Computed values

With GGA-PBEsol, we obtain for rhombohedral PtAg4 (space group R-3m) a density of states within about 0.4 eV of the Fermi energy of 0.324 states/eV per atom.
Calculations on 2H-NbSe2 (space group P63/mmc) with SCAN yield a density of states within about 0.4 eV of the Fermi energy of 0.710 states/eV per atom.
Calculations on a neutral nitrogen vacancy (next to 3 W and 3 Zr) in hexagonal ZrNbW2N4 (space group P-6m2) (32-atom simulation cell) with HSE06 yield a density of states within about 0.4 eV of the Fermi energy of 0.251 states/eV per atom.
Calculations on Bi substituting for Ge (site 1 of 4) in Ge4Si5C3 (space group P3m1) (1 in 12) with LDA yield a density of states within about 0.4 eV of the Fermi energy of 0.126 states/eV per atom.
With BEEF-vdW, we obtain for a molybdenum atom occupying a niobium lattice site (site 1 of 2) in trigonal Nb3S4 (space group P-3m1) (site fraction 1/12) a density of states within about 0.4 eV of the Fermi energy of 0.349 states/eV per atom.
With AM05, we obtain for hexagonal Ta4Rh3 (space group P6/mmm) a density of states within about 0.4 eV of the Fermi energy of 0.776 states/eV per atom.
Calculations on cubic Te (space group Pm-3m) with rMS-RPBEl yield a density of states within about 0.4 eV of the Fermi energy of 0.587 states/eV per atom.
Calculations on tetragonal Os4Ga (space group I4/m) with optPBE-vdW yield a density of states within about 0.4 eV of the Fermi energy of 1.022 states/eV per atom.
Calculations on Sc2AsSe (space group P63/mmc) with HSE06 yield a density of states within about 0.4 eV of the Fermi energy of 0.356 states/eV per atom.
With GGA-PBEsol, we obtain for tetragonal Ca2Pd3AgSb4 (space group P-4m2) a density of states within about 0.4 eV of the Fermi energy of 0.388 states/eV per atom.
Calculations on tetragonal Sr2CaInN (space group P4/mmm) with vdW-DF2 yield a density of states within about 0.4 eV of the Fermi energy of 0.878 states/eV per atom.
Calculations on Nb substituting for Hf in HfWSi (space group Pnma) (1 in 8) with v2-sregTM yield a density of states within about 0.4 eV of the Fermi energy of 0.433 states/eV per atom.
With r2SCAN+rVV10, we obtain for a tungsten atom occupying a scandium lattice site in tetragonal YSc2Pt9 (space group P4/mmm) (site fraction 1/4) a density of states within about 0.4 eV of the Fermi energy of 0.469 states/eV per atom.
Calculations on an antimony atom occupying a ruthenium lattice site in CsCl-type RuAl (site fraction 1/16) with r2SCAN+rVV10 yield a density of states within about 0.4 eV of the Fermi energy of 0.561 states/eV per atom.
With BEEF-vdW, we obtain for Zr4AlN2 (space group Cmcm) a density of states within about 0.4 eV of the Fermi energy of 0.423 states/eV per atom.
With r2SCAN+rVV10+SOC, we obtain for a neutral tin vacancy (site 1 of 3) in tetragonal Ba2Au3Sn4Ge (space group P-4m2) (30-atom simulation cell) a density of states within about 0.4 eV of the Fermi energy of 0.372 states/eV per atom.